Calculated properties

SrCdSSe (R3m)
functional: r2SCAN meta-GGA
Debye characteristic temperature from elastic data: 231.2 K

GeMgO3 (Pnma), using the MgSiO3 cell parameters
functional: GGA-PBEsol
Debye characteristic temperature from elastic data: 850.1 K

Ba3Ge2Zn2 (Immm)
functional: r2SCAN meta-GGA
Debye characteristic temperature from elastic data: 193.9 K

Ba2LaBiO6 (C2/m)
functional: GGA-PBEsol
Debye characteristic temperature from elastic data: 322.4 K